* LiAg$_{2}$(BF$_{4}$)F$_{2}$ [P1]: r²SCAN B–F nearest-neighbor distance 1.39 angstrom, Li–F nearest-neighbor distance 1.83 angstrom, Ag–F nearest-neighbor distance 2.19 angstrom
* PbCu$_{2}$(AsO$_{4}$)(OH)$_{3}$·2H$_{2}$O [P2$_{1}$/c]: r²SCAN+rVV10 unsigned on-site spin magnetic moment (Cu, w/ SOC) 0.69 μB
* γ-TiAl [P4/mmm]: r²SCAN real relative permittivity (n² − k²) at 633 nm 0.78, Im(ε) at 633 nm 18
* Na2VOF5 [P1]: r²SCAN hole mass 19° off [111] 16 m0, hole mass 5° off [01−1] 25 m0
* Ta4MoMn [P4/mmm]: r²SCAN ΔE$_{f}$ -0.1 eV atom⁻¹
* AgNiCo$_{2}$F$_{8}$ [Cmmm]: r²SCAN+U E_above_hull 28 meV atom⁻¹, mass per unit volume 4.96 g/cc
* LaMn$_{4}$Am$_{3}$O$_{12}$ [Pm]: r²SCAN+U Bader volume averaged over La sites 17.2 Å³, Bader volume averaged over Mn sites 7.7 Å³, Bader volume averaged over Am sites 16.8 Å³, Bader volume averaged over O sites 11.9 Å³
* beta-Cu$_{2}$P$_{2}$O$_{7}$ [C2/m]: r²SCAN bulk modulus K 104 GPa
* C$_{14}$H$_{18}$N$_{4}$O$_{2}$S$_{2}$Si [C2]: r²SCAN+rVV10 C$_{46}$ -0.6 GPa
* CsKPoO$_{3}$ [P-3m1]: r²SCAN electron band mass 1.40 m0
* LaYMg$_{2}$Ag$_{4}$ [R-3m]: r²SCAN Y–Ag nearest-neighbor distance 2.91 angstrom, Mg–Ag nearest-neighbor distance 2.92 angstrom, La–Ag nearest-neighbor distance 3.18 angstrom
* NH4SbF6 [C2/c]: r²SCAN + SOC spin splitting ΔE$_{VB}$ 0.00 meV, spin-splitting parameter α of the valence band 0.00 eV Å, spin splitting of the conduction band 0.00 meV, spin-splitting coefficient α for conduction electrons 0.00 eV Å